DFT results

Si2Cl6 adsorbed on Si/Ti-terminated C54-TiSi2(131) (axes a < b < c) by rev-vdW-DF2 (remark: this method missed its lab check) → binding energy to the surface (negative if bound) -1.16 eV, reaction energy to form it from the gases HCl, SiH4 and H2 -5.91 eV
α-cristobalite SiO2(101) with 4.9 single silanols per nm², reaction O-SiH(NMe2)2* + OH → O-SiH(NMe2)(OH)* + NMe2 (ligand's substitution by a radical; following O-H* + SiH(NMe2)3 → O-SiH(NMe2)2* + HNMe2; the grafted Si is bonded to one O of the surface), 1.63 nm² cell by HSE06-D3(BJ)//r2SCAN+rVV10 with a ωB97M-V cluster correction (remark: not checked against measurements; a higher saddle may lie on the way; an electron probably moves, or a bond changes, on adsorption; the surface has already gained unpaired spins) → E(TS) − E(adsorbed reactants) 0.23 eV
Zn at the coherent Cu(111)/bilayer h-BN interface, interfacial solute density of one atom per 0.66 nm², 1:1 surface cells in coincidence at 0°, BN side strained by 0.7% and 0.7% by r2SCAN+rVV10 (remark: not checked against measurements; an idealized interface, with no sites tried inside the BN; includes a transfer of charge that parted faces wouldn't have) → free-surface segregation energy of a substitutional solute in bulk copper, segregated to the BN fracture surface (negative if bound) 1.82 eV
the reaction Al(CH3)2Cl2* + RuCl(CO)3* → Ru(CH3)Cl(CO)3* + Al(CH3)Cl2* on Al/Ru-terminated RuAl(110) by harmonic transition-state theory on rev-vdW-DF2 (remark: this method missed its lab check on barriers; a bond is so stretched that an adsorbate may be little more than its pieces; the barrier may be far too high, as the path may not begin at the reactant's lowest pose; the path may not begin at the reactant's pose) → log10(kf/s⁻¹) at 200 °C, per site at unit coverages -11.6, log10(kf/s⁻¹) at 300 °C, per site at unit coverages -7.1, log10(kf/s⁻¹) at 400 °C, per site at unit coverages -4.0
reaction Ru(Me-amd)2(CO)2* → Ru(Me-amd)2(CO)* + CO* on Ru(10-15) precovered with 5.9 Si per nm², 1.69 nm² cell, Me-amd: N,N'-dimethylacetamidinate by rev-vdW-DF2 (remark: this method missed its lab check on clean surfaces' barriers; no saddle, as the path falls straight to the products) → energy of the highest point on the proposed path relative to the gas-phase reactant -2.63 eV
Mo(110), with half a layer of O in threefold hollows (2×1), band of the bend of NH bonded to two Mo and N (the higher in wavenumber of 2 such; one mode per cell) at the reacting site after the step N2H4 → NHNH2* + H* (N2H4 dissociates at a bond to H), 1.1 nm² cell by rev-vdW-DF2 (remark: not checked against measurements; the product may have lower forms) → absolute IR intensity A per cell (E-field perpendicular to the surface) 0.0 km/mol
ordered GeSe0.25S0.75 (space group P-1), palladium on the germanium site (PdGe), at the 2i position of the ordered alloy, a site surrounded by 2 S and 1 Se atoms at 2.48 Å on average by r2SCAN+rVV10 with HSE06 band edges → max. stable charge state q 0.00 e, q_min (lowest stable charge state) -2 e
amorphous oxide with a metal composition of In:Ga:Zn = 1:4:1, O atom (bonded to 2 Ga and 1 Zn; 3.46 Å from the defect) at interstitial H (charge +1; as a hydroxyl; nearest metals Ga at 2.3 Å, Ga at 2.6 Å, In at 2.7 Å, Zn at 3.0 Å and Ga at 3.2 Å) by LAK on r2SCAN geometries (remark: such values missed their lab check; a learned potential made the glass) → C_Q (e²qQ/h) of ¹⁷O -4.42 MHz
rearranged form of bare β-Ga2O3(010), recoil ejection of O from the surface, kick 25° from the outward normal at a random open azimuth to the O atom, which has 2 O-Ga bonds to the surface and is outermost, 1.37 nm² cell at 0 K by r2SCAN molecular dynamics (remark: not checked against measurements; a weaker kick sends it skimming sideways, and might free it in the end; from the kinematics of one elastic head-on hit from behind, so not a sputtering threshold) → binary-collision lower limit on the He ion energy needed for the threshold recoil 14.1 eV, binary-collision lower limit on the Ne ion energy needed for the threshold recoil 9.14 eV, binary-collision lower limit on the Ar ion energy needed for the threshold recoil 11.0 eV, binary-collision lower limit on the Kr ion energy needed for the threshold recoil 16.7 eV, binary-collision lower limit on the Xe ion energy needed for the threshold recoil 23.3 eV, threshold electron energy for knock-on ejection 62.0 keV
the aqueous cleavage of the Al-O bond of Al(OH)2(H2O)-OSi(OH)3 (a cluster model of a silicate of Al) by acetic acid, 3 further explicit waters, etchant at 1 mol/L, a path on which the metal first binds the new group by ωB97M-V/SMD//B3LYP-D4 (remark: this method missed its lab check; includes the metal's uptake of water; the metal may hold too few waters; forms with a further bridge, which can be much lower, were left out) → ΔG of the product complex vs. separated reactants (25 °C) -6.0 kJ/mol
ferroelectric orthorhombic HfO2, scandium–silicon complex (ScHf–SiHf), charge -2, spin 1/2, about C1 symmetry, nucleus: Si with 3 O at 1.68 to 1.70 Å, part of the defect and with the most spin by r2SCAN on HSE06 geometries (remark: the electron may be partly the host's own) → net unpaired spin inside the atomic Voronoi polyhedron 0.602 electrons
the reaction SiH3Cl* → SiH3* + Cl* on Si-terminated CoSi2(111) precovered with 5.4 Co per nm², 1.12 nm² cell by RPBE//rev-vdW-DF2 (remark: the barrier may be too low, as DFT didn't follow the whole path) → reverse barrier referenced to the products adsorbed separately 0.96 eV, transition-state energy referenced to the vapour-phase reactant -0.90 eV
N diffusion along the coincidence interface of Mo(110) with bcc Ta(110), matched at 9:8 surface cells, rotated by 19.5°, Ta strained by 1.1% and 1.1% by r²SCAN (remark: this method missed its lab check; an idealized interface; metastable, as the host can rebuild around the defect; the defect probably lies lower away from the interface; an atom of the conductor has entered the other material) → Q = E_f + Em along [-111] (E_f = 0 if no defect must form) 1.47 eV, Q = E_f + Em along [1-12] (E_f = 0 if no defect must form) 1.51 eV, minimum activation energy over directions, referenced to bulk diffusion 0.68 eV, Qgb,min − Q_bulk + E_seg -1.53 eV
polar Pca2₁ phase of HfO2 with 6.25 cat.% Sc and compensating vacancies on 1.56% of O sites, -1% biaxially strained (001) film, disorder represented by a single Hf30Sc2O63 SQS, concerted polarization flip via Pbcm as the oxygens pass between cations from one side of their plane to the other by r2SCAN+rVV10 → mean anion displacement relative to the cations 0.693 angstrom, path-averaged effective charge of an anion -2.00 e
bixbyite-phase Y2O3(111) after hydroxylation, with 3.1 OH/nm² in bridging positions, surface O atom (bonded to 2 Y, and to Si of the adsorbate; 0.1 Å above the adsorbate-free surface's top heavy atom) beside reacted SiMe3Cl (split into C3H9Si (on O) and Cl (on Y)), coverage = 0.52/nm2 by r2SCAN on r2SCAN+rVV10 geometries (remark: other products may be lower) → atoms-in-molecules (AIM) charge on O in the ground state -1.59 e, net Bader charge of the core-ionized oxygen atom, core-hole charge included -0.91 e
Si(100)-(2×1), with one H on each dimer atom, band of the C-C stretch of CH3 bonded to C (mixed with the skeletal bend at C bonded to three C and Hf; 2 modes per cell) at the reacting site after the step Si-H* + Hf(MeCp)2Me(OMe) → Si-Hf(MeCp)2(OMe)* + CH4, 1.2 nm² cell by GGA-PBEsol (remark: the product may have lower forms) → average length of the stretching bonds 1.491 angstrom
reaction Rh(hfac)(CO)2* → Rh(CF3C(O)CC(CF3)O)(CO)2* + H* on Rh(211) precovered with 10.1 H per nm², 1.78 nm² cell, hfac: hexafluoroacetylacetonate by RPBE//rev-vdW-DF2 (remark: the barrier may be far too high, as the path may not begin at the reactant's lowest pose; it binds differently on the clean surface) → coverage-induced shift of the transition-state energy from its clean-surface value, both relative to the gas phase 1.05 eV
(10-14)-oriented MgCl2 surface, ligand transfer Cl* + Zn(C2H5)2 → C2H5* + ZnCl(C2H5), which hands C2H5 to a top Mg atom (originally bonded to 5 Cl), cell area 1.56 nm² by HSE06-D3(BJ)//r2SCAN+rVV10 (remark: not checked against measurements) → adsorption energy E_ads prior to reaction, with negative values for exothermic adsorption -0.75 eV, reaction energy to the adsorbed products, referenced to the separated reactants, excluding desorption 0.42 eV, reaction energy from the separated reactants to the separated products, in the surface's lowest form found 1.01 eV
amorphous In-Ga oxide (In:Ga = 1:2), O atom (neighbours Ga at 1.87 Å (which has 4 O), In at 2.06 Å (7 O), In at 2.18 Å (6 O); 3.84 Å from the defect) at an O vacancy (charge 0; the missing O was bonded to 1 In and 2 Ga; nearest metals Ga at 1.5 Å, In at 1.5 Å, Ga at 2.5 Å, Ga at 3.3 Å and In at 3.4 Å), 1 eV broadening, energy scale calibrated to ZnO's measured peak by r2SCAN with a full core hole (remark: such values missed their lab check; a learned potential made the glass) → O K-edge onset energy (σ = 0.25 Mb) 532.39 eV, spectral centroid Ec of the oxygen K-edge absorption in the range 528 to 548 eV 538.25 eV, oxygen K-edge absorption peak energy (1st of 2 peaks) 534.0 eV, O K-edge photoabsorption peak location (no. 2 of 2) 536.6 eV
OH-terminated m-ZrO2(-111) (4.5 bridging OH nm⁻²), surface O atom (bonded to H and Zr, and to Hf of the adsorbate; 0.3 Å above the adsorbate-free surface's top heavy atom) beside intact adsorbed Hf(NEtMe)4, coverage = 0.75/nm2 by HSE06 ΔSCF on r2SCAN+rVV10 geometries (remark: its lab check passed, but had no case like this; at best metastable, as a reacted form is lower; a bond of the surface opens) → O 1s BE (vs. E_vac of the adsorbate-free surface, one-point calibration to experiment) 536.18 eV, O 1s binding energy shift relative to the substrate peak 1.54 eV
amorphous In-Ga-Zn oxide (In:Ga:Zn = 4:1:1), In atom (bonded to 5 O; to 4 O without the defect; 3.33 Å from the defect) at an O vacancy (charge +2; the missing O was bonded to 4 In; nearest metals In at 2.0 Å, In at 2.3 Å, In at 2.5 Å, In at 2.6 Å and In at 3.1 Å) by r²SCAN (remark: such values missed their lab check, which had only other elements; a learned potential made the glass; includes a lasting rearrangement of the glass) → indium-115 quadrupolar coupling C_Q -168 MHz, asymmetry parameter of the nuclear quadrupole interaction 0.23
Al(100) surface carrying 0.8 adsorbed iodine atoms per nm², with no termination before adsorption, cell area 1.27 nm² by r2SCAN+rVV10 (remark: this method missed its lab check on level shifts) → electron work function 4.45 eV, Δφ vs. the unmodified surface 0.03 eV
water-induced Si–F bond scission in the Si(SiH3)3–F cluster model of post-halogen-etch Si in aqueous media, associative reaction in pure water with 2 more waters included explicitly by ωB97M-V/SMD//B3LYP-D4 (remark: this method missed its lab check) → ΔE‡_elec(gas) contribution to ΔG‡ (25 °C) 46.0 kJ/mol, implicit-solvent correction to the activation free energy at 25 °C -17.1 kJ/mol, zero-point energy contribution to the Gibbs free energy of activation at 25 °C 2.3 kJ/mol, thermal contribution to the activation enthalpy (excluding zero-point energy) at 25 °C -6.3 kJ/mol, −TΔS‡ at 25 °C 56.7 kJ/mol
alpha-Al2O3, nickel on the aluminum site (NiAl), charge -2, spin 1/2, about C1 symmetry, nucleus: O with 3 Al at 1.79 to 1.90 Å and 1 Ni at 2.24 Å, 2.24 Å from the atom with the most spin by HSE → atomic p spin population ρp (PAW sphere) 0.015 electrons